Computed values

compound  case  theory  remark  result
methylated amorphous SiO2 (a model of SiOCH), with 2.8 Si-CH3 and 1.4 OH per nm²  reaction O-H* + Ru(EtCp)2 → O-Ru(EtCp)* + EtCpH (Ru(EtCp)2 = bis(ethylcyclopentadienyl)ruthenium) at a full inhibitor layer of (3-aminopropyl)triethoxysilane (bound by APTES + H* → SiC7H18NO2* + C2H6O; 0.7 per nm²), 1.45 nm² cell  HSE06-D3(BJ)//r²SCAN+rVV10  not checked against measurements; one patch of a glass that a learned potential made; the slab may have a lower form  apparent barrier (transition state vs. separated reactants) 2.02 eV; E_a from the adsorbed state 2.94 eV; shift of the transition-state energy by the inhibitor, inhibited less uninhibited surface, each at its best site 0.78 eV; ΔE_rxn (separated reactants → adsorbed products) 1.33 eV; overall reaction energy, separated reactants to separated products 2.61 eV
bare W(110)  reaction Hf(OiPr)4 → Hf(OiPr)3* + OiPr* (Hf(OiPr)4 = tetraisopropoxohafnium) at a full inhibitor layer of aniline (bound by aniline → C6H6N* + ½ H2; 2.7 per nm²), 1.48 nm² cell  r²SCAN+rVV10  not checked against measurements  apparent barrier (transition state vs. separated reactants) 0.06 eV; E_a from the adsorbed state 1.44 eV; shift of the transition-state energy by the inhibitor, inhibited less uninhibited surface, each at its best site 3.54 eV; ΔE_rxn (separated reactants → adsorbed products) -0.81 eV
amorphous HfO2 with 6.7 OH per nm²  reaction O-[C3H9Si]* + ZnEt2 → O-ZnEt* + [C3H9Si]Et (ZnEt2 = diethylzinc) at a full inhibitor layer of (dimethylamino)trimethylsilane (bound by SiMe3(NMe2) + H* → SiC3H9* + C2H7N; 2.5 per nm²), less one molecule per cell,, 1.19 nm² cell  rev-vdW-DF2//r²SCAN+rVV10  not checked against measurements; one patch of a glass that a learned potential made  apparent barrier (transition state vs. separated reactants) 1.41 eV; E_a from the adsorbed state 2.13 eV; ΔE_rxn (separated reactants → adsorbed products) -0.15 eV; overall reaction energy, separated reactants to separated products 0.15 eV
TiN(100) (clean surface)  reaction Mo(CO)6 → Mo(CO)5* + CO* at a full inhibitor layer of bis(dimethylamino)dimethylsilane (bound by SiMe2(NMe2)2 → SiC4H12N* + C2H6N*; 1.1 per nm²), less one molecule per cell,, simulation cell cross-section 1.78 nm²  r²SCAN+rVV10  not checked against measurements; from a constrained structure, not a true saddle; its electronic state is in doubt  apparent barrier (transition state vs. separated reactants) -1.57 eV; E_a from the adsorbed state 0.24 eV; shift of the transition-state energy by the inhibitor, inhibited less uninhibited surface, each at its best site -0.48 eV
clean cobalt (0001) surface  reaction Ru(acac)2(CO)2 → Ru(acac)2(CO)* + CO* (Ru(acac)2(CO)2 = bis(acetylacetonato)dicarbonylruthenium), simulation cell cross-section 1.47 nm²  optB88-vdW//r²SCAN+rVV10  r2SCAN+rVV10 missed its lab check on barriers  apparent barrier (transition state vs. separated reactants) -1.13 eV
clean platinum (111) surface  reaction MoCl5 → MoCl4* + Cl* at a full inhibitor layer of pyridine (bound by pyridine → C5H4N* + ½ H2; 4.2 per nm²), less one molecule per cell,, simulation cell cross-section 1.67 nm²  rev-vdW-DF2//r²SCAN+rVV10  not checked against measurements; an unconfirmed saddle; its electronic state is in doubt; the inhibitors move aside, over an unknown barrier  apparent barrier (transition state vs. separated reactants) -1.56 eV; E_a from the adsorbed state 0.05 eV; shift of the transition-state energy by the inhibitor, inhibited less uninhibited surface, each at its best site 0.80 eV
clean copper (111) surface  reaction HfCl4 → HfCl3* + Cl* at a full inhibitor layer of thiophene (bound by thiophene → C4H3S* + ½ H2; 4.7 per nm²), less one molecule per cell,, simulation cell cross-section 1.48 nm²  r²SCAN+rVV10  not checked against measurements; an unconfirmed saddle; the inhibitors move aside, over an unknown barrier  apparent barrier (transition state vs. separated reactants) -0.43 eV; E_a from the adsorbed state 0.18 eV; shift of the transition-state energy by the inhibitor, inhibited less uninhibited surface, each at its best site 0.68 eV
clean ruthenium (0001) surface  reaction HfCp(NMe2)3 → C11H22HfN3* + H* (by C-H scission; HfCp(NMe2)3 = (cyclopentadienyl)tris(dimethylamido)hafnium) at a full inhibitor layer of (dimethylamino)dimethyl(octyl)silane (bound by SiMe2(nOct)(NMe2) → SiC12H28N* + ½ H2; 1.9 per nm²), less one molecule per cell,, simulation cell cross-section 1.57 nm²  rev-vdW-DF2//r²SCAN+rVV10  not checked against measurements; the reference layer relaxed to a lower form  apparent barrier (transition state vs. separated reactants) -0.11 eV; E_a from the adsorbed state 1.01 eV; shift of the transition-state energy by the inhibitor, inhibited less uninhibited surface, each at its best site 2.22 eV; ΔE_rxn (separated reactants → adsorbed products) -0.78 eV
OH-terminated wz-CoO(0001), 5.7 bridge-bonded OH per nm², a model for cobalt's native oxide  reaction O-H* + Ru(EtCp)2 → O-Ru(EtCp)* + EtCpH (Ru(EtCp)2 = bis(ethylcyclopentadienyl)ruthenium) at a full inhibitor layer of (dimethylamino)trimethylsilane (bound by SiMe3(NMe2) + H* → SiC3H9* + C2H7N; 2.8 per nm²), less one molecule per cell,, simulation cell cross-section 1.40 nm²  HSE06-D3(BJ)//r²SCAN+rVV10  not checked against measurements  apparent barrier (transition state vs. separated reactants) 2.03 eV; E_a from the adsorbed state 3.09 eV; shift of the transition-state energy by the inhibitor, inhibited less uninhibited surface, each at its best site 0.85 eV; ΔE_rxn (separated reactants → adsorbed products) 1.27 eV; overall reaction energy, separated reactants to separated products 1.65 eV
pristine NiSi(010) in the Pnma setting, where b is the smallest lattice parameter  reaction MoO2Cl2 → MoOCl2* + O* at a full inhibitor layer of aniline (bound by aniline → C6H6N* + H*; 2.7 per nm²), less one molecule per cell,, simulation cell cross-section 1.13 nm²  optB88-vdW//r²SCAN+rVV10  not checked against measurements; the slab has a lower form  apparent barrier (transition state vs. separated reactants) -1.91 eV; E_a from the adsorbed state 0.62 eV; shift of the transition-state energy by the inhibitor, inhibited less uninhibited surface, each at its best site -0.38 eV; ΔE_rxn (separated reactants → adsorbed products) -2.13 eV
clean molybdenum (110) surface  reaction MoO2Cl2 → MoO2Cl2* (between the inhibitors) at a full inhibitor layer of pyridine (bound by pyridine → C5H4N* + ½ H2; 4.6 per nm²), simulation cell cross-section 1.54 nm²  rev-vdW-DF2//r²SCAN+rVV10  not checked against measurements; the inhibitors move aside, over an unknown barrier; the top may be a constrained point on the way into the layer; the top may be too high  apparent barrier (transition state vs. separated reactants) -0.39 eV
disordered RuO2 layer on Ru(0001), with 3.8 OH per nm² (a model of ruthenium's native oxide)  reaction AlMe2(OiPr) → AlMe(OiPr)* + Me* (AlMe2(OiPr) = isopropoxodimethylaluminium), 1.57 nm² cell  rev-vdW-DF2//r²SCAN+rVV10  r2SCAN+rVV10 missed its lab check on barriers; a higher saddle may lie on the way; a structure isn't fully relaxed; its electronic state is in doubt; one patch of a glass that a learned potential made; the reference surface relaxed to a lower form  apparent barrier (transition state vs. separated reactants) -2.60 eV
NH2/H-terminated Si(100)-(2×1) (one of each per dimer, all NH2 on the same side of the dimer row)  reaction [C4H9S]* + HfCl4 → Cl* + [C4H9S]HfCl3 at a full inhibitor layer of butanethiol (bound by BuSH + NH2* → C4H9S* + NH3; 3.4 per nm²), less one molecule per cell,, simulation cell cross-section 1.18 nm²  r²SCAN+rVV10  not checked against measurements; an unconfirmed saddle  apparent barrier (transition state vs. separated reactants) -0.09 eV; E_a from the adsorbed state 1.38 eV